Simulation summary

r²SCAN+rVV10 gives a Pca2_1 ZrO2(111) ferroelectric capacitor with Si-terminated NiSi2(111) electrodes under short-circuit boundary conditions (6 cation planes thick, fluorite-type NiSi2 strained to fit the film, abrupt single-domain model, polarization counted from cubic fluorite, at the interface that the polarization points toward) (remark: not checked against measurements; the electrode is strained by up to 5.6%) an areal density of contacts from the film's Zr to the electrode's Ni of 6.6 per nm², a shortest length of contacts from the film's Zr to the electrode's Ni of 3.14 Å and a mean length of contacts from the film's Zr to the electrode's Ni of 3.28 Å.
r²SCAN+rVV10 predicts that a shorted capacitor of polar (Pca21) ZrO2 (001) between NiO2-ended LaNiO3(001) electrodes (8 cation planes thick, cubic perovskite LaNiO3 strained to fit the film, abrupt single-domain model, polarization counted from cubic fluorite, at the interface that the polarization points toward) (remark: not checked against measurements; the electrode is strained by up to 5.7%; an electrode reconstructed) has an areal density of contacts from the film's Zr to the electrode's Ni of 22.5 per nm², a shortest length of contacts from the film's Zr to the electrode's Ni of 2.90 Å, a mean length of contacts from the film's Zr to the electrode's Ni of 3.10 Å, an areal density of contacts from the film's Zr to the electrode's La of 7.5 per nm², a shortest length of contacts from the film's Zr to the electrode's La of 4.07 Å and a mean length of contacts from the film's Zr to the electrode's La of 4.08 Å.